Crystal & Symmetry & Case & Theory & Remark & Result \\
\hline
Hf₃MoRu₂ & P4/mmm & - & PET-OMAD-S (machine-learned potential) & - & bulk modulus 178 GPa \\
Ti₄Cr & I4/m & - & r²SCAN & - & energy of formation 0.08 eV/atom \\
Lu₂B₂O₄SeS & Cm & - & HSE06+BSE & doubtful & binding energy of the lowest direct exciton 0.755 eV; energy of the lowest bright exciton 3.501 eV; refractive index at 589 nm with excitons 2.182 \\
RuNi2Cu & P-6m2 & -0.5% biaxial strain in the (11-20) plane & r²SCAN & - & density of states within about 0.2 eV of the Fermi level 0.962 states/eV per atom; mean Fermi velocity 3.519 10⁵ m/s; energy relative to the unstrained cell 0.705 meV/atom; mean in-plane stress, positive in tension -1.964 GPa \\
LaYGaSi & F4̄3m & - & PBEsol & - & energy of formation -0.55 eV/atom \\
ScZrRuPt & F4̄3m & +2% (001) biaxial strain & r²SCAN & - & volume 17.6 Å³/atom \\
BaAu₂SiSe₄ & I222 & - & optB88-vdW & doubtful: it includes the strain energy of another functional's geometry & energy of formation -0.74 eV/atom \\
Au₄Te₂SeS & Cm & - & HSE03+SOC & doubtful: it relaxed to a cell whose proportions differ from the given one's by over 8% & density of states within about 0.4 eV of the Fermi level 0.188 states/eV per atom \\